First-principles data

CoZnSr2O4 in P21/c, no. 14 was studied in r2SCAN+U, where its mean atomic volume equals 14 Å3/atom.
Within DFT-r2SCAN, ZrLu2O5 in P1, no. 1 is found to have a formation energy from the elements of -3.8 eV atom⁻¹.
TaAuN2 in R-3m, no. 166 was studied in a learned potential, on a structure that the potential relaxed and DFT didn't, where its volume after relaxation with a machine-learning interatomic potential instead of DFT equals 13.17 Å3/atom, its E_f (MLIP energy and geometry, not DFT-relaxed) equals -0.409 eV atom⁻¹ and its MLIP energy above competing phases (MLIP-relaxed structure, no DFT relaxation) equals 306 meV per atom.
ScNb2Pd in P4/mmm was studied in DFT-r2SCAN, where its density equals 7.74 g/cc, its energy above the lowest-energy combination of other phases equals 235 meV per atom, its E_coh per atom equals 5.47 eV atom⁻¹ and its D(EF) equals 0.78 per eV per atom.
Within DFT-r2SCAN, CuFeSe2 in I-42d (remark: the crystal is unstable) is found to have an energy released in the reaction with solid sulfur of 0.36 eV per S atom.
The (311) face of rocksalt iron monohydride was studied in DFT-r2SCAN, where its surface energy γ equals 1.4 J/m^2.
NbBi2Sb in Cm was studied in r2SCAN+rVV10, where its density equals 8.93 g/cc, its energy above the lowest-energy combination of other phases equals 170 meV per atom, its E_coh per atom equals 3.68 eV atom⁻¹ and its D(EF) equals 0.48 per eV per atom.
Cu7MgRh6O14 in R-3 was studied in DFT-r2SCAN, where its elastic shear modulus equals 46 GPa and its Young modulus equals 126 GPa.
V3Mg5O8 in R-3m, no. 166 was studied in r2SCAN+U, where its magnetization M equals 0.0 μB/atom.
V2Nb3Te4 in C2/m, no. 12 (ISPIN = 1) was studied in DFT-r2SCAN, where its density equals 7.25 g/cc, its E_coh per atom equals 4.60 eV atom⁻¹ and its D(EF) equals 0.472 per eV per atom.
Zn3Mn2Sb4 in P3m1, no. 156 was studied in r2SCAN+rVV10, where its formation energy from the elements equals -0.1 eV atom⁻¹.
Mn11IrPd6 in Pmm2 was studied in DFT-r2SCAN (remark: the magnetic order is undecided), where its largest local moment equals 4.05 Bohr magnetons, its saturation magnetisation μ_0M_s equals 0.17 T, its absolute spin polarisation at the Fermi level equals 4 % and its magnetic energy difference ΔE = E_other − EFM (lowest-energy other order) equals -267 meV per magnetic atom.
Zn2GeO3 in C2/c, no. 15 was studied in DFT-r2SCAN, where its theoretical minimum direct energy gap equals 0.44 eV.
Within r2SCAN+U, LiNi(SO4)F in P-1 is found to have an energy lowering from the most stable collinear to a spiral spin structure of 0.0 meV per magnetic atom, an angular deviation δθ from collinearity for the nearest twisted spin pair in the magnetic spiral of 0.00 degrees and a spin rotation per unit length along the spiral propagation direction of 0 ° per nm.
Within DFT-r2SCAN, Sc7N in P-3m1, no. 164 (remark: the magnetic order is undecided) is found to have a magnetization M of 0.4 μB/atom.
Within DFT-HSE06, TiO2 (titanium dioxide) in Pn-3m, no. 224 is found to have a theoretical energy gap of 4.4 eV. Experiment gives TiO2 (phase not stated) a band gap of 3.05 eV (above 800 K).